First-principles data

HISS predicts that Mn4NiC2As in P-6m2 (+0.8% biaxial strain in the (11-20) plane) has a net magnetic moment of 1.56 μB/atom.